Computed values

AgZn5 (space group P-62m, no. 189) by r2SCAN -> elastic stiffness c44 60.88 GPa, Poisson's ratio (Hill) 0.267, polycrystalline longitudinal elastic wave velocity v_l 4.589 km s⁻¹, transverse acoustic velocity v_T in polycrystalline form 2.589 km s⁻¹, elastic Debye temperature θ_D 351.6 K
Hf2CrIr (space group P4/mmm, no. 123) by PBEsol+DMFT -> computed energy band gap 0.00 eV
Y3Ga2SnGe (space group Cm, no. 8) by HSE06 -> heat of formation -0.81 eV per atom
PdPtSi2 (space group P4mm, no. 99) by PBEsol -> average volume per atom 14.1 Å^3/atom
Rh2AgCu3 (space group P4/mmm, no. 123) by HSE06 (remark: doubtful) -> bulk modulus B 142 GPa
InIrF6 (space group R-3, no. 148) by LDA -> lowest zone-centre optic mode frequency (negative when imaginary) 141.8 cm-1
YAgCuPb (space group F-43m, no. 216) by vdW-DF3-opt1 -> density of states N(E) averaged over approximately E_F ± 0.2 eV 0.336 states/eV per atom, average v_F 8.544 10⁵ m/s, G_Hill 18.19 GPa, polycrystalline Young's modulus (Hill) 50.79 GPa, elastic stiffness c11 89.70 GPa, elastic stiffness c12 76.96 GPa
RhSn4 (space group P3_121, no. 152), under an applied pressure of 1 GPa by r2SCAN -> average volume per atom 23.1 Å^3/atom
TaMnCoAl (space group F-43m, no. 216), +0.8% equibiaxial strain in (110) by HSE06 -> density 10.38 g/cc, ⟨d_NN⟩ 2.546 Å, minimum first-shell distance around Al 2.545 Å, largest Al–ligand distance in the first coordination shell 2.569 Å, out-of-plane strain normal to (110) -0.431 %
Na2ZnSiSe4 (space group I-4, no. 82), under an applied pressure of 6 GPa by PET-OMAD-S+D3(BJ) (machine-learned potential) -> average volume per atom 20.1 Å^3/atom
Au2N2C2SO (space group Pm) by HSE06+D3(BJ) -> computed energy band gap 2.68 eV
RuPd8 (space group I4/mmm, no. 139) by r²SCAN+D3(BJ)-ATM -> density of states N(E) averaged over approximately E_F ± 0.2 eV 0.874 states/eV per atom, spin polarization near the Fermi level -39.02 %, highest spin magnetic moment among all atomic sites 2.477 μ_B
LaMnTiSn2 (space group I-4m2, no. 119) by r2SCAN (remark: doubtful) -> lowest zone-centre optic mode frequency (negative when imaginary) 59.62 cm-1
NpBr3 (space group P6_3/m, no. 176), +1.6% equibiaxial strain in (0001) by PBEsol+U+SOC -> highest spin magnetic moment among all atomic sites 3.688 μ_B, largest orbital moment magnitude on any atom 2.682 μ_B
Rb4NaLiB2P4 (space group Cm, no. 8) by SevenNet-l3i5 (machine-learned potential) -> average volume per atom 29.6 Å^3/atom
Hf2P3 (space group Cmcm, no. 63) by PET-OMat-S (machine-learned potential) (remark: without LO-TO splitting) -> highest-frequency Γ mode without LO–TO splitting 435 cm-1
ZnS (space group P3m1, no. 156), +1% equibiaxial strain in (10-10) by r2SCAN -> unit cell dimension c 31.43 Å, density 4.091 g/cc, ⟨d_NN⟩ 2.337 Å, minimum first-shell distance around S 2.336 Å, largest S–ligand distance in the first coordination shell 2.350 Å, out-of-plane strain normal to (10-10) -0.827 % [measured: unstrained ZnS (phase not stated): density 4 g/cm³ (pigment)]
Pd4PtNi5 (space group C2/m, no. 12) by EAM (force field) -> G_Hill 51.65 GPa, polycrystalline Young's modulus (Hill) 140.4 GPa, Poisson's ratio (Hill) 0.359, polycrystalline longitudinal elastic wave velocity v_l 4.481 km s⁻¹, transverse acoustic velocity v_T in polycrystalline form 2.099 km s⁻¹, elastic Debye temperature θ_D 299.6 K
TiVMo2N2 (space group Amm2) by MACE-MPA-0 (machine-learned potential) -> lowest zone-centre optic mode frequency (negative when imaginary) -87.43 cm-1
Zr2Zn3Al3 (space group Pmmm, no. 47), +1.5% equibiaxial strain in (100) by PBEsol -> computed energy band gap 0.00 eV
Cs2HfI3Cl3 (space group Fmm2, no. 42) by SevenNet-l3i5+D3(BJ) (machine-learned potential) -> heat of formation -1.86 eV per atom
HfFeAuSi2 (space group I-4m2, no. 119) by PET-OMat-S (machine-learned potential) -> average volume per atom 15.3 Å^3/atom
Ti2CrIr2NiIn2 (space group P-4m2) by r2SCAN (remark: doubtful) -> net magnetic moment μ 0.25 μB/atom
HfWSi2C4 (space group P3m1), P3m1 order with 40% unlike pairs by PET-OMAD-S (machine-learned potential) -> average volume per atom 12.3 Å^3/atom